DFT-PBEsol gives a (100) slab of tetragonal UBiTe (P4/nmm) (10.9 Å film) a net magnetic moment of 0.87 μB per atom.

DFT-HSE06 predicts that a (100) slab of monoclinic CoPdNi (C2/m) (5.3 Å film) has a net magnetic moment of 1.19 μB per atom.

DFT-r2SCAN predicts that tetragonal VRu₄Si₃ (P4/mmm) has a net magnetic moment of 0.14 μB per atom.

DFT-PBEsol gives a (0001) slab of hexagonal VSn₂ (P6₂22) (7.3 Å film) a net magnetic moment of 0.67 μB per atom.